Computed values

| Crystal | Symmetry | Method | Remark | Formation energy [eV/atom] | experimental value |
|---|---|---|---|---|---|
| MgLaIr2Ge2 | P-3m1 | TM | doubtful: it includes the strain energy of another functional's geometry | -0.7 | - |
| tetragonal CsLi$_2$VO$_4$ | I-42m | BLYP | doubtful: it includes the strain energy of another functional's geometry | -2.3 | - |
| tetragonal TiNbN | P4/nmm | r2SCAN+rVV10 | - | -1.3 | - |
| Sr2Pd | I4/mcm | r2SCAN | - | -0.4 | - |
| orthorhombic Sr$_2$ZnSbBi | Cmc2$_1$ | optB88-vdW | doubtful: it includes the strain energy of another functional's geometry | -0.8 | - |
| tetragonal Hf$_2$FeRh | P4/mmm | PET-OMat-S (machine-learned potential) | - | -0.6 | - |
| V6PtMg | Pm-3 | r2SCAN | - | -0.1 | - |
| cubic Fr$_2$TlGaCl$_6$ | Fm-3m | r2SCAN+SOC | - | -1.7 | - |
| Cr3Si-type Ta$_3$Si | - | TM | - | -0.3 | Ta3Si (P42/n): formation enthalpy = -37 kcal/mol (298 K) |
| orthorhombic CaPd$_2$Pt$_2$Ag | Imm2 | r2SCAN | - | -0.5 | - |
| hexagonal Ti$_6$NbAlC$_4$ | P-6m2 | PET-MAD-S 1.6 (machine-learned potential) | - | -0.8 | - |
| cubic Ni$_2$In | Fd-3m | r2SCAN | - | 0.0 | - |
| CuAl2-type Ta$_2$Ni | - | RPA@r2SCAN | - | -0.2 | - |
| tetragonal Mg$_5$S$_4$Se | I4/mmm | PET-OMAD-S (machine-learned potential) | - | -1.4 | - |
| tetragonal RuRh$_2$Pd | P4/mmm | mBEEF | - | 0.0 | - |
| tetragonal ZrTiPd$_2$Cu$_2$Al$_2$ | P-4m2 | SCAN | - | -0.7 | - |
| rhombohedral Hg$_3$ZnSe$_4$ | R3m | vdW-DF3-opt1 | - | -0.2 | - |
| cubic HfV$_3$ | Fm-3m | PBEsol | - | 0.2 | - |
| hexagonal AgLaO$_2$ | P6$_3$/mmc | r2SCAN+D4 | - | -2.2 | - |
| tetragonal Mn$_2$FeOsSi$_8$ | I4/mmm | HSE06 | - | 0.0 | - |
| orthorhombic Co$_2$TaAl$_3$ | Cmmm | RPA@r2SCAN | - | -0.2 | - |
| tetragonal Zn$_5$S$_2$Se$_2$Te | I-4m2 | HSE06 | - | -0.8 | - |
| tetragonal LuMn$_2$Si$_2$ | I4/mmm | r2SCAN | doubtful | -0.6 | - |
| scheelite-type LuVO$_4$ | I4$_1$/a | r2SCAN+D3(BJ)-ATM | - | -3.3 | - |